Within DFT (r2SCAN), Ca<sub>3</sub>Au in contact with a-HfO<sub>2</sub> (remark: a learned potential made the glass; this method failed a lab check: effective work function on HfO₂) is found to have a WF_eff of 3.27 eV.
Sr3Ir on amorphous ZrO2 was studied in DFT (r2SCAN) (remark: a learned potential made the glass; this method failed a lab check: effective work function on HfO₂), where its WF_eff equals 3.52 eV.
Y<sub>3</sub>Ta in contact with a-HfO<sub>2</sub> was studied in DFT (r2SCAN) (remark: a learned potential made the glass; this method failed a lab check: effective work function on HfO₂), where its WF_eff equals 3.41 eV.
Within DFT (r2SCAN), Ca in contact with a-HfO<sub>2</sub> (remark: a learned potential made the glass; this method failed a lab check: effective work function on HfO₂) is found to have a WF_eff of 3.22 eV.
Within DFT (r2SCAN), Pt<sub>3</sub>Al in contact with a-ZrO<sub>2</sub> (remark: a learned potential made the glass; this method failed a lab check: effective work function on HfO₂) is found to have a WF_eff of 4.75 eV.
Within DFT (r2SCAN), Ca3Ir on amorphous Al2O3 (remark: a learned potential made the glass; this method failed a lab check: effective work function on HfO₂) is found to have a WF_eff of 3.40 eV.
Sb<sub>3</sub>Hf in contact with a-ZrO<sub>2</sub> was studied in DFT (r2SCAN) (remark: a learned potential made the glass; this method failed a lab check: effective work function on HfO₂), where its WF_eff equals 4.16 eV.
Within DFT (r2SCAN), AuLa in contact with a-HfO<sub>2</sub> (remark: a learned potential made the glass; this method failed a lab check: effective work function on HfO₂) is found to have a WF_eff of 3.42 eV.
Au<sub>3</sub>Ba in contact with a-SiO<sub>2</sub> was studied in DFT (r2SCAN) (remark: a learned potential made the glass), where its WF_eff equals 3.02 eV, its work function of the separated electrode equals 1.96 eV and its work of adhesion W<sub>ad</sub> for rigid separation equals 1.03 J m-2.
Ba in contact with a-SiO<sub>2</sub> was studied in DFT (r2SCAN) (remark: a learned potential made the glass), where its WF_eff equals 2.81 eV and its work function of the separated electrode equals 2.28 eV.
IrNb in contact with a-Al<sub>2</sub>O<sub>3</sub> was studied in DFT (r2SCAN) (remark: a learned potential made the glass; this method failed a lab check: effective work function on HfO₂), where its WF_eff equals 4.09 eV.
Within DFT (r2SCAN), MgPt in contact with a-ZrO<sub>2</sub> (remark: a learned potential made the glass; this method failed a lab check: effective work function on HfO₂) is found to have a WF_eff of 3.88 eV.
Within DFT (r2SCAN), Al<sub>3</sub>Ca in contact with a-HfO<sub>2</sub> (remark: a learned potential made the glass; this method failed a lab check: effective work function on HfO₂) is found to have a WF_eff of 3.23 eV.
Ba in contact with a-HfSiO<sub>4</sub> was studied in DFT (r2SCAN) (remark: a learned potential made the glass; this method failed a lab check: effective work function on HfO₂), where its WF_eff equals 3.65 eV.
Within DFT (r2SCAN), Ru on amorphous ZrO2 (remark: a learned potential made the glass; this method failed a lab check: effective work function on HfO₂) is found to have a WF_eff of 4.41 eV.
Pt3Ni on amorphous HfO2 was studied in DFT (r2SCAN) (remark: a learned potential made the glass; this method failed a lab check: effective work function on HfO₂), where its WF_eff equals 4.97 eV.
Within DFT (r2SCAN), Pd3Ta on amorphous ZrO2 (remark: a learned potential made the glass; this method failed a lab check: effective work function on HfO₂) is found to have a WF_eff of 4.37 eV.
Ga in contact with a-Al<sub>2</sub>O<sub>3</sub> was studied in DFT (r2SCAN) (remark: a learned potential made the glass; this method failed a lab check: effective work function on HfO₂), where its WF_eff equals 3.98 eV.
CuTi on amorphous HfO2 was studied in DFT (r2SCAN) (remark: a learned potential made the glass; this method failed a lab check: effective work function on HfO₂), where its WF_eff equals 3.70 eV.
HfOs on amorphous ZrO2 was studied in DFT (r2SCAN) (remark: a learned potential made the glass; this method failed a lab check: effective work function on HfO₂), where its WF_eff equals 3.76 eV.